{"compound": "AgPt6Nb", "space_group": "No. 123", "method": "r2SCAN", "Nb 4d orbital occupancy per atom": 4.0, "centroid of the occupied Nb 4d PDOS (E_F = 0) [eV]": -3.85, "Pt 5d orbital occupancy per atom": 8.9, "centroid of the occupied Pt 5d PDOS (E_F = 0) [eV]": -3.44, "Ag 4d orbital occupancy per atom": 9.8, "centroid of the occupied Ag 4d PDOS (E_F = 0) [eV]": -4.28}